Simulation summary

MoOCl4* dissociation to MoOCl3* + Cl* on Si/Mo(321) with 5.4 Si atoms/nm², lateral cell area: 1.11 nm² by harmonic transition-state theory on rev-vdW-DF2 (remark: this method missed its lab check on clean surfaces' barriers; it may split as it lands; may be too fast, as any rise to the separated fragments isn't counted; further bonds break past the saddle) -> log10(k_f/s⁻¹) at 200 °C 11.1, log10(k_f/s⁻¹) at 300 °C 11.4, log10(k_f/s⁻¹) at 400 °C 11.6
reaction Ir(EtCp)(cod)* + O* → Ir(EtCp)* + cyclo[CH(O)CH2CH2CHCHCH2CH2CH]* on Ir(111) precovered with 5.0 O per nm², 1.61 nm² cell, cod: 1,5-cyclooctadiene by harmonic transition-state theory on optB88-vdW//rev-vdW-DF2 (remark: the same calculation in rev-vdW-DF2 missed its lab check on clean surfaces' barriers; DFT didn't follow the whole path; may be too fast, as any rise to the separated fragments isn't counted) -> log10(k_f/s⁻¹) at 200 °C, per site at unit coverages -7.3, log10(k_f/s⁻¹) at 300 °C, per site at unit coverages -3.5, log10(k_f/s⁻¹) at 400 °C, per site at unit coverages -0.9
reaction Rh(C2H4)2(acac)* → Rh(CH3C(O)CHC(CH2)O)(C2H4)2* + H* on Rh(211) precovered with 11.2 B per nm², 1.78 nm² cell, acac: acetylacetonate by harmonic transition-state theory on optB88-vdW//rev-vdW-DF2 (remark: the same calculation in rev-vdW-DF2 missed its lab check on clean surfaces' barriers; may be too fast, as any rise to the separated fragments isn't counted) -> log10(k_f/s⁻¹) at 200 °C 6.0, log10(k_f/s⁻¹) at 300 °C 7.2, log10(k_f/s⁻¹) at 400 °C 8.1, log10 of the reaction probability per gas-surface collision at 300 °C 0.0
reaction Ru(C2H5)Cp(CO)2* → Ru(C2H4)Cp(CO)2* + H* on Ru(10-11) by harmonic transition-state theory on RPBE//rev-vdW-DF2 (remark: the barrier may be far too high, as the path may not begin at the reactant's lowest pose) -> log10(k_f/s⁻¹) at 200 °C 4.6, log10(k_f/s⁻¹) at 300 °C 6.1, log10(k_f/s⁻¹) at 400 °C 7.1